formula; case; theory; remark; result
amorphous InGaZnO4 (a-InGaZnO4); "O atom (bonded to 2 In and 1 Ga; 3.45 Å from the defect) at an O vacancy holding two H (charge 0; as two H on metals; the missing O was bonded to 2 In and 1 Zn; nearest metals In at 2.0 Å, In at 2.4 Å, Zn at 3.2 Å, Ga at 3.3 Å and Ga at 3.6 Å)"; HSE06 on r²SCAN geometries; "such values missed their lab check; a learned potential made the glass"; ¹⁷O quadrupolar coupling constant C_Q 6.66 MHz
amorphous indium gallium zinc oxide with an atomic ratio of In:Ga:Zn = 1:3:2; "O atom (bonded to 1 In, 1 Ga and 1 Zn; 2.95 Å from the defect) at interstitial H (charge -1; as a hydroxyl; nearest metals Zn at 2.6 Å, In at 2.6 Å, In at 2.7 Å, Ga at 3.0 Å and Ga at 3.1 Å)"; LAK on r²SCAN geometries; "such values missed their lab check; a learned potential made the glass; metals trap two of the electrons, and in HSE06 such forms are almost never as stable as charge +1"; ¹⁷O quadrupolar coupling constant C_Q 4.57 MHz
amorphous In-Zn oxide (In:Zn = 1:1); "O atom (bonded to 2 In and 2 Zn; 3.10 Å from the defect) at interstitial H (charge -1; as H on metal; nearest metals Zn at 1.7 Å, In at 1.8 Å, Zn at 2.5 Å, In at 2.8 Å and Zn at 3.3 Å)"; HSE06 on r²SCAN geometries; "such values missed their lab check; a learned potential made the glass; usually not the lowest form at this charge"; ¹⁷O quadrupolar coupling constant C_Q -2.06 MHz
amorphous In-Ga-Zn oxide (In:Ga:Zn = 3:1:1); "O atom (bonded to 4 In; 3.93 Å from the defect) at interstitial H (charge +1; as a hydroxyl; nearest metals In at 2.6 Å, In at 2.7 Å, Zn at 2.9 Å, In at 2.9 Å and In at 3.1 Å)"; r²SCAN; "such values missed their lab check; a learned potential made the glass"; "¹⁷O quadrupolar coupling constant C_Q 2.37 MHz; quadrupole asymmetry parameter η 0.51"
amorphous indium gallium zinc oxide with an atomic ratio of In:Ga:Zn = 1:1:4; "O atom (bonded to 1 In and 3 Zn; 3.97 Å from the defect) at an O vacancy holding one H (charge -1; as H on metal; the missing O was bonded to 2 Ga and 1 Zn; nearest metals Ga at 1.8 Å, Zn at 1.9 Å, Ga at 2.7 Å, Ga at 3.1 Å and Ga at 3.4 Å)"; LAK on r²SCAN geometries; "such values missed their lab check; a learned potential made the glass; it may ionize in a larger cell; metals trap two of the electrons, and in HSE06 such forms are almost never as stable as charge +1"; ¹⁷O quadrupolar coupling constant C_Q 2.68 MHz
amorphous indium gallium zinc oxide with an atomic ratio of In:Ga:Zn = 1:1:2; O atom (bonded to 2 In and 1 Zn at 2.03 to 2.08 Å), pristine, quenched model 4; LAK on r²SCAN geometries; "such values missed their lab check; a learned potential made the glass"; ¹⁷O quadrupolar coupling constant C_Q 4.84 MHz
amorphous In-Ga oxide (In:Ga = 1:2); "O atom (of a hydroxyl; neighbours In at 2.09 Å (which has 5 O), In at 2.15 Å (6 O); H at 0.977 Å; 0.98 Å from the defect) at an O vacancy holding two H (charge +2; as one H on metal and a hydroxyl; the missing O was bonded to 1 In and 2 Ga; nearest metals Ga at 1.8 Å, In at 2.1 Å, Ga at 2.2 Å, In at 3.3 Å and Ga at 3.6 Å)"; HSE06 on r²SCAN geometries; "such values missed their lab check; a learned potential made the glass; the structure isn't a minimum in HSE06; the sign means little, as η is near 1"; "¹⁷O quadrupolar coupling constant C_Q 6.43 MHz; quadrupole asymmetry parameter η 0.73"
amorphous indium gallium zinc oxide with an atomic ratio of In:Ga:Zn = 5:1:3; "O atom (bonded to 2 In and 1 Zn; 3.12 Å from the defect) at interstitial H (charge +1; as a hydroxyl; nearest metals Zn at 2.4 Å, In at 2.7 Å, In at 2.9 Å, In at 2.9 Å and In at 2.9 Å)"; LAK on r²SCAN geometries; "such values missed their lab check; a learned potential made the glass; includes a lasting rearrangement of the glass"; ¹⁷O quadrupolar coupling constant C_Q 4.90 MHz
amorphous In-Zn oxide (In:Zn = 1:3); "O atom (bonded to 1 In and 3 Zn; 3.27 Å from the defect) at an O vacancy holding one H (charge -1; as H on metal; the missing O was bonded to 1 In and 3 Zn; nearest metals Zn at 1.5 Å, Zn at 2.0 Å, Zn at 2.1 Å, In at 2.1 Å and In at 3.5 Å)"; LAK on r²SCAN geometries; "such values missed their lab check; a learned potential made the glass; it may ionize in a larger cell; metals trap two of the electrons, and in HSE06 such forms are almost never as stable as charge +1"; ¹⁷O quadrupolar coupling constant C_Q 2.87 MHz
amorphous indium gallium zinc oxide with an atomic ratio of In:Ga:Zn = 4:2:3; "O atom (bonded to 2 In and 2 Zn; 2.93 Å from the defect) at an O vacancy (charge 0; the missing O was bonded to 3 In and 1 Zn; nearest metals Zn at 1.8 Å, In at 2.1 Å, In at 2.6 Å, In at 2.7 Å and Ga at 3.1 Å)"; r²SCAN; "such values missed their lab check; a learned potential made the glass; the sign means little, as η is near 1"; "¹⁷O quadrupolar coupling constant C_Q -1.37 MHz; quadrupole asymmetry parameter η 0.93"
amorphous indium gallium zinc oxide with an atomic ratio of In:Ga:Zn = 2:1:1; "O atom (bonded to 3 In; 2.88 Å from the defect) at interstitial H (charge -1; as H on metal; nearest metals In at 1.9 Å, In at 2.0 Å, Ga at 3.2 Å, Ga at 3.3 Å and In at 3.3 Å)"; r²SCAN; "such values missed their lab check; a learned potential made the glass; usually not the lowest form at this charge"; "¹⁷O quadrupolar coupling constant C_Q 4.13 MHz; quadrupole asymmetry parameter η 0.60"
amorphous indium gallium zinc oxide with an atomic ratio of In:Ga:Zn = 1:2:1; "O atom (bonded to 1 Ga and 2 Zn; 3.48 Å from the defect) at an O vacancy holding two H (charge 0; as two H on metals; the missing O was bonded to 1 In, 2 Ga and 1 Zn; nearest metals Zn at 1.9 Å, Ga at 2.0 Å, In at 2.2 Å, Ga at 3.0 Å and Ga at 3.2 Å)"; HSE06 on r²SCAN geometries; "such values missed their lab check; a learned potential made the glass; includes a lasting rearrangement of the glass"; ¹⁷O quadrupolar coupling constant C_Q 3.53 MHz
amorphous In-Ga-Zn oxide (In:Ga:Zn = 2:2:1); "O atom (bonded to 1 In, 1 Ga and 1 Zn; 3.42 Å from the defect) at interstitial H (charge +1; as a hydroxyl; nearest metals Zn at 2.5 Å, Zn at 2.7 Å, Ga at 2.8 Å, In at 2.8 Å and In at 2.9 Å)"; HSE06 on r²SCAN geometries; "such values missed their lab check; a learned potential made the glass"; ¹⁷O quadrupolar coupling constant C_Q 4.72 MHz
amorphous gallium-zinc oxide (1:1 Ga:Zn); "O atom (bonded to 1 Ga and 3 Zn; 3.84 Å from the defect) at interstitial H (charge +1; as a hydroxyl; nearest metals Ga at 2.2 Å, Zn at 2.4 Å, Zn at 2.5 Å, Zn at 2.6 Å and Ga at 2.7 Å)"; LAK on r²SCAN geometries; "such values missed their lab check; a learned potential made the glass"; ¹⁷O quadrupolar coupling constant C_Q 1.95 MHz
amorphous gallium-zinc oxide (1:5 Ga:Zn); O atom (bonded to 1 Ga and 3 Zn at 1.81 to 2.06 Å), pristine, quenched model 1; r²SCAN; "such values missed their lab check; a learned potential made the glass"; "¹⁷O quadrupolar coupling constant C_Q 3.88 MHz; quadrupole asymmetry parameter η 0.70"
amorphous In2O3 (a-In2O3); "O atom (bonded to 4 In; 3.41 Å from the defect) at interstitial H (charge -1; as a hydroxyl; nearest metals In at 2.6 Å, In at 2.7 Å, In at 2.7 Å, In at 2.8 Å and In at 2.9 Å)"; r²SCAN; "such values missed their lab check; a learned potential made the glass; it may ionize in a larger cell; metals trap two of the electrons, and in HSE06 such forms are almost never as stable as charge +1"; "¹⁷O quadrupolar coupling constant C_Q -1.60 MHz; quadrupole asymmetry parameter η 0.82"
amorphous In-Ga oxide (In:Ga = 2:1); O atom (bonded to 4 In at 2.08 to 2.40 Å), defect-free, quenched sample 2; r²SCAN; "such values missed their lab check; a learned potential made the glass"; "¹⁷O quadrupolar coupling constant C_Q 2.43 MHz; quadrupole asymmetry parameter η 0.85"
amorphous indium gallium zinc oxide with an atomic ratio of In:Ga:Zn = 2:1:3; "O atom (bonded to 2 In and 1 Ga; 3.19 Å from the defect) at interstitial H (charge +1; as a hydroxyl; nearest metals Zn at 2.3 Å, Zn at 2.4 Å, Ga at 2.5 Å, In at 2.9 Å and In at 2.9 Å)"; r²SCAN; "such values missed their lab check; a learned potential made the glass"; "¹⁷O quadrupolar coupling constant C_Q 4.09 MHz; quadrupole asymmetry parameter η 0.27"
amorphous In-Ga oxide (In:Ga = 3:1); "O atom (bonded to 4 In; 3.40 Å from the defect) at an O vacancy (charge 0; the missing O was bonded to 3 In; nearest metals In at 1.8 Å, In at 2.2 Å, In at 2.3 Å, In at 2.8 Å and Ga at 3.8 Å)"; LAK on r²SCAN geometries; "such values missed their lab check; a learned potential made the glass"; ¹⁷O quadrupolar coupling constant C_Q 1.97 MHz
amorphous indium-zinc oxide (5:1 In:Zn); "O atom (bonded to 4 In; 3.48 Å from the defect) at an O vacancy (charge 0; the missing O was bonded to 4 In; nearest metals In at 1.8 Å, In at 2.0 Å, In at 2.8 Å, In at 2.8 Å and In at 3.7 Å)"; HSE06 on r²SCAN geometries; "such values missed their lab check; a learned potential made the glass; the structure isn't a minimum in HSE06; it may ionize in a larger cell; includes a lasting rearrangement of the glass"; ¹⁷O quadrupolar coupling constant C_Q 2.97 MHz
amorphous indium gallium zinc oxide with an atomic ratio of In:Ga:Zn = 5:1:6; O atom (bonded to 2 In and 2 Zn at 1.99 to 2.29 Å), pristine, quenched model 1; r²SCAN with semicore states; "such values missed their lab check; a learned potential made the glass"; ¹⁷O quadrupolar coupling constant C_Q -2.67 MHz